Computed values

NbNi3 (space group P63/mmc) / SevenNet-l3i5 (machine-learned potential) / incompressibility: 205 GPa
Ba6IrPt (space group R-3) / PET-OMat-S (machine-learned potential) / incompressibility: 18 GPa